r2SCAN+rVV10 shifted to the HSE06 gap run on Y2TbRb3Te6 (space group C2/m) finished: n(589 nm, E ⊥ ab) = 2.56, n_a(589 nm) = 2.81, refractive index along the b axis at 589 nm = 2.81
r2SCAN+U run on Tutton salt Cs2Ni(SO4)2·6H2O finished: total magnetic moment per atom = 0.06 μ_B/atom
r2SCAN run on Sn4Pd2Sb (space group R-3m) finished: theoretical E_g = 0.00 eV
r2SCAN run on Al2Mg2Sr (space group I4/mmm) finished: orbital-resolved DOS at E_F for Sr 4d (eV⁻¹ per Sr atom) = 0.52, orbital-resolved DOS at E_F for Al 3p (eV⁻¹ per Al atom) = 0.83
r2SCAN run on Ca3Mg2Cu2As4 (space group P-3m1) finished: shortest Cu–As bond length = 2.45 Å, shortest Mg–As bond length = 2.59 Å, shortest Ca–As bond length = 3.04 Å
r2SCAN+rVV10 run on Hg2Rb2Te2S (space group C2/m) finished: m_h* (∥ b) = 0.28 m_0, hole effective mass along a direction 11° from [10−1] = 2.9 m_0, hole effective mass along a direction 23° from [101] = 3.5 m_0
r2SCAN run on AgCo2La4 (space group Cmcm) finished: mean La Bader volume = 26.6 Å³, mean Co Bader volume = 22.3 Å³, mean Ag Bader volume = 34.7 Å³
r2SCAN+rVV10 run on CaLaCuTe3 (space group Cmcm) finished: effective mass of electrons = 0.69 m_0
r2SCAN run on PtNa2H8 (space group C2/m) finished: V/N = 10.0 Å³/atom
r2SCAN+U run on AlMnFrF6 (space group Imma) finished: m_h* (∥ b) = 18 m_0
r2SCAN+U run on SrBiMnFeO6 (space group R3) finished: μ_0M_s = 0.80 T
r2SCAN run on Y3Hf3CoTe2 (space group P-62m) finished: E_form = -0.67 eV per atom
r2SCAN run on RhK4O5 (space group I4) finished: m*_DOS (electrons) = 21 m_0, effective conduction band density of states (300 K) = 2.5e+21 cm⁻³, energy of the next same-spin conduction band above the lowest conduction band = 0.02 eV, effective hole mass for density of states calculations = 20 m_0, hole effective density of states (Nv) at 300 K = 2.3e+21 cm⁻³, spacing between the uppermost valence band and the next one of like spin = 0.07 eV
r2SCAN+U run on U2Co3O8 (space group Pnnm) finished: effective mass of electrons = 8.30 m_0
r2SCAN run on Y2ScRu (space group Pnma) finished: ω_p = 1.71 eV, square root of the mean-square Fermi velocity = 2.27 ×10⁵ m/s, ρ·λ = 41.3 ×10⁻¹⁶ Ω m², lowest plasma frequency ω_p = 1.66 eV, Drude plasma energy (maximum over directions) = 1.75 eV, resistivity scaling figure of merit ρλ for the best axis = 40.1 ×10⁻¹⁶ Ω m²
r2SCAN run on NaOs(PO4)2 (space group C2/m) finished: V/N = 12.7 Å³/atom